Computed values

Crystal  Space group  System  Theory  Remark  Result
amorphous InGaZnO4 of low density (5.53 g/cm³)  -  O atom (bonded to 1 In, 1 Ga and 2 Zn at 1.90 to 2.12 Å), defect-free, quenched sample 7  HSE06 on r2SCAN geometries  such values missed their lab check; a learned potential made the glass  ¹⁷O NMR quadrupolar coupling parameter C_Q -1.79 MHz
gas-phase oxygen transfer Ru(tmm)(CO)2 + N2O → RuO(tmm)(CO)2 + N2  -  tmm: trimethylenemethane  ωB97X-D3(BJ)  a species has a lower, rearranged form  Ru-O distance (new bond, first product) 1.81 Å; Ru–O Mayer bond order in the first product (new bond) 1.39; Hirshfeld charge of Ru in the first product 0.40 e
amorphous In-Zn oxide (In:Zn = 1:2)  -  metal atom (of those within 4 Å) whose 1s level changes most at interstitial H (charge +1)  LAK ΔSCF on r2SCAN geometries  not checked against measurements; a learned potential made the glass  intersite spread in the chemical shift of the In 3d photoelectron binding energy (1σ, restricted to the 4 sites where that atom is In) 0.23 eV
tetragonal (P42/nmc) Hf0.5Zr0.5O2 with Si on 6.25% of the cation sites  -  stress-free, one quasi-random Hf15Zr15Si2O64 cell  r2SCAN+rVV10  not checked against measurements; the tetragonal cell is distorted, and is tetragonal only on average; the cell is held, and may deform if free  average ion-clamped dielectric constant ε∞ 4.81
otherwise H-covered Si(001)-2×1 with rebonded SB steps  -  reaction SiHCl3(g) → SiHCl2* + Cl* (dissociative adsorption; SiHCl2 goes to the Ge atom and Cl to the Si atom) at two neighbouring rebonded atoms at a step's foot (bare Si and bare Ge), 4.73 nm² cell  transition-state theory on rev-vdW-DF2//r2SCAN+rVV10  r2SCAN+rVV10 missed its lab check on barriers  log10 of the reaction rate per free site in s⁻¹ from the gas at 1 Torr and 400 °C 3.7; log10 of the reaction rate per free site in s⁻¹ from the gas at 1 Torr and 600 °C 3.2; log10 of the reaction rate per free site in s⁻¹ from the gas at 1 Torr and 800 °C 3.0; log10 of the reaction rate per free site in s⁻¹ from the gas at 1 Torr and 1000 °C 2.8; log k (base 10, s⁻¹) referenced to the adsorbed state, T = 400 °C 10.2; log k (base 10, s⁻¹) referenced to the adsorbed state, T = 600 °C 10.6
amorphous HfO₂ with 6.7 OH per 100 Å² of surface  -  reaction O-H* + Hf(OtBu)4 → O-Hf(OtBu)3* + tBuOH (Hf(OtBu)4 = tetrakis(tert-butoxo)hafnium), 2.39 nm² supercell  rev-vdW-DF2//r2SCAN+rVV10  not checked against measurements; includes a surface proton's move; one patch of a glass that a learned potential made  final-state energy with products adsorbed, relative to reactants at infinite separation -1.67 eV; overall energy change of reaction from isolated reactants to isolated products -1.07 eV; E_des of the gaseous product 0.60 eV
aqueous conversion of [Ta(C5H7O2)(OH)4] (octahedral, singlet, ligand bound by 2 carbonyl O) to [TaO(C5H7O2)(OH)2] (square pyramidal, singlet, ligand bound by 2 carbonyl O)  -  balanced by liquid water; ligand, in any protonation state: acetylacetonate  LC-ωPBE-D3(BJ)/SMD//B3LYP-D4 with no outer waters  not checked against measurements  standard Gibbs free energy change at 25 °C 23.3 kJ mol⁻¹
SiHF₂Br⁻(g) → SiHF₂(g) + Br⁻(g)  -  -  ωB97M-V//ωB97X-D3(BJ)  not checked against measurements  D(0 K) 1.08 eV
HCl-mediated Si–O bond scission in the SiO₂ model cluster Si(OH)₂F-OSi(OH)₃ in water  -  reactants plus 3 explicit H2O, preformed etchant complex conc. 1 M, associative mechanism  LC-ωPBE-D3(BJ)/SMD//B3LYP-D4  this method missed its lab check; in ωB97M-V/SMD it lies below a neighboring minimum, so is no barrier from that side  Gibbs free energy of the first transition state (Si-Cl bond formation and H transfer) relative to the separated reactants at 25 °C 72.6 kJ mol⁻¹
gas-phase reaction GaH2(NEtMe) → GaH + HNEtMe  -  -  transition-state theory on r2SCAN-D4//PBE0-D3(BJ)  not checked against measurements  log10(k∞/s⁻¹) at 200 °C -12.2; log10(k∞/s⁻¹) at 300 °C -7.7; log10(k∞/s⁻¹) at 400 °C -4.6
cyclo[C(CHCH₃)CHCHCHCH](a) → cyclo[C(CHCH₂)CHCHCHCH](a) + H(a) step on a RuAl(100) slab with Al termination  -  -  rev-vdW-DF2  not checked against measurements  surface reaction energy ΔE, each adsorbate in its own cell 0.49 eV
bare W(110) slab  -  reaction [C5H14NSi]* + HfCp(NMe2)3 → NMe2* + [C5H14NSi]Hf(C5H5)(NMe2)2* (HfCp(NMe2)3 = (cyclopentadienyl)tris(dimethylamido)hafnium) at a full inhibitor layer of (dimethylamino)trimethylsilane (bound by SiMe3(NMe2) → SiC5H14N* + ½ H2; 2.0 per nm²), 1.48 nm² surface unit cell, gas-phase pressure of 10 Pa  transition-state theory on optB88-vdW//r2SCAN+rVV10  not checked against measurements; from a constrained structure, not a true saddle; the final products' energy is unknown; with estimated vibrations  lg(r_net / s⁻¹) per site, competing pathways excluded, T = 150 °C -32.5; lg(r_net / s⁻¹) per site, competing pathways excluded, T = 250 °C -27.7; lg(r_net / s⁻¹) per site, competing pathways excluded, T = 350 °C -24.3
cleavage of the Si–O bond in Si(CH₃)(OH)₂-OSi(OH)₃, a molecular model of low-k organosilicate glass, by the HF₂⁻ ion in water  -  1 M etchant, 3 more waters treated explicitly, associative channel  ωB97M-V/C-PCM//B3LYP-D4  this method missed its lab check; the change with temperature is unreliable  base-10 logarithm of the per-bond Eyring rate in s⁻¹ at 80 °C and an etchant concentration of 1 mol L⁻¹ 3.9
Mo₃Al  Pm3̄n, #223  free-standing 0.46 nm thick (111) film, 7 atomic planes, both outermost planes Al, [12̄1] transport at 300 K  RPBE on rescaled r2SCAN geometries  not checked against measurements  conductance per unit width in the ballistic limit (Fermi energy shifted by -0.2 eV) 1.12 G₀/nm; conductance per unit width in the ballistic limit (Fermi energy shifted by -0.1 eV) 1.93 G₀/nm; conductance per unit width in the ballistic limit (Fermi energy shifted by +0.1 eV) 2.29 G₀/nm; conductance per unit width in the ballistic limit (Fermi energy shifted by +0.2 eV) 2.40 G₀/nm
Ti-N bond breaking at the oxidized surface of titanium nitride (modeled by the cluster TiF₃-NH₂) by an aqueous F⁻ etchant  -  microsolvated by 3 extra waters, 1 mol/L etchant, metal binds the entering ligand first  LC-ωPBE-D3(BJ)/SMD//B3LYP-D4  this method missed its lab check; the metal has fewer neighbors than in many solids, so may react far more easily than its film; the metal may hold too few waters; ωB97M-V's barriers on metals are below measured ones  ΔG‡(25 °C, largest rise from reactants or any earlier minimum) 39.1 kJ mol⁻¹; base-10 logarithm of the per-bond Eyring rate in s⁻¹ at 25 °C and an etchant concentration of 1 mol L⁻¹ 6.0
the reaction RuF5(g) + 5/2 chd(g) → Ru(s) + 5/2 C6H6(g) + 5 HF(g)  -  chd: 1,3-cyclohexadiene  rev-vdW-DF2  this method missed its lab check, putting depositions too far uphill  ΔE_rxn (electronic) -4.87 eV; Gibbs reaction energy at 200 °C, all gases at 1 bar each -7.38 eV; Gibbs reaction energy at 300 °C, all gases at 1 bar each -7.86 eV; Gibbs reaction energy at 400 °C, all gases at 1 bar each -8.36 eV
a-Al₂O₃ functionalized with OH at 7.2 groups/nm²  -  N atom (bonded to 2 C and Si, and to Al of the surface) of intact adsorbed trimethyl(pyrrolidino)silane, 0.90 nm⁻² coverage  r2SCAN ΔSCF on r2SCAN+rVV10 geometries  not checked against measurements; one small patch, and a learned potential made the glass; the surface is metastable, as it has a lower form; a bond of the surface opens  core-level N 1s binding-energy shift (relative to N bonded to 2 C and Si in gaseous SiMe3(NC4H8)) 1.37 eV; initial-state part of the N 1s shift (relative to N bonded to 2 C and Si in gaseous SiMe3(NC4H8)) 2.45 eV; final-state (screening) part of the N 1s shift (relative to N bonded to 2 C and Si in gaseous SiMe3(NC4H8)) -1.08 eV
4H-SiC  P6₃mc, #186  Cᵢ–Oᵢ complex, 4H polytype, charge state +2, point group Cs  RPBE at r2SCAN's lattice  further local modes may be missing  ⟨d(C–C)⟩ over 2 C neighbors of the defect C 1.414 Å; d(O–C) at the defect 1.464 Å
Al(C₂H₅)Cl₂* → Al(C₂H₅)Cl* + Cl* on the Al-terminated θ-CuAl₂(001) surface  -  -  optB88-vdW//rev-vdW-DF2  this method puts whole depositions too far uphill  surface reaction energy ΔE, each adsorbate in its own cell 0.02 eV
pseudomorphic Hf/Nb(100)  -  -  r2SCAN+rVV10  this method missed its lab check on wetting  incremental formation energy per atom of layer 1 vs. unstrained bulk metal (negative values indicate wetting) -0.54 eV; energy change per atom on transferring metal from its unstrained bulk to monolayer 2 0.25 eV; energy change per atom on transferring metal from its unstrained bulk to monolayer 3 0.09 eV; Δγ for the first monolayer, bulk-metal reference -0.79 J/m2; mean adatom binding energy in the first ML, gas-phase atom reference (positive = bound) 7.22 eV; ΔE_bury per atom (first ML beneath one substrate layer) 0.89 eV
gaseous Co(NH2)(CO)2  -  -  ωB97M-V//ωB97X-D3(BJ)  the singlet is spin-contaminated, so the true gap may be twice this; a ground state's spin is unsure  E(singlet) − E(triplet) 24.8 kJ mol⁻¹
t-PbTiO₃, 180° domain wall, (100) wall plane  -  ε11 = ε22 = +1%, P ∥ x3  r2SCAN+rVV10  -  mean Ti bond length in the bulk-like region of a domain 2.007 Å; mean Pb bond length in the bulk-like region of a domain 2.659 Å; ⟨d(Ti)⟩ at the DW 2.002 Å; ⟨d(Pb)⟩ at the DW 2.820 Å; mean Pb bond length at the transition state for domain-wall motion 2.825 Å; mean Ti bond length at the transition state for domain-wall motion 1.994 Å
amorphous SiO₂ with 4.1 OH per 100 Å² of surface  -  MoOCl4 adsorbed on a full inhibitor layer of ethanol (bound by EtOH + OH* → C2H5O* + H2O; 3.4 per nm²), 1.45 nm² surface unit cell, gas-phase pressure of 10 Pa  transition-state theory on r2SCAN+rVV10  not checked against measurements; one patch of a glass that a learned potential made; the slab has a lower form; with estimated vibrations  log₁₀ of the equilibrium fractional surface coverage of the undissociated molecule at 400 °C, reactions excluded -8.7
(3 NH₂ + 1 NH₃) per 4 top Al atoms on AlN(0001)  -  reaction Ru(chd)(CO)3 → Ru(chd)(CO)2* + CO (Ru(chd)(CO)3 = tricarbonyl(1,3-cyclohexadiene)ruthenium), 1.00 nm² supercell  optB88-vdW//r2SCAN+rVV10  r2SCAN+rVV10 missed its lab check on barriers; the polar slab has an unscreened field  reaction barrier from the adsorbed state 1.98 eV; ΔE‡ relative to the separated reactants 1.26 eV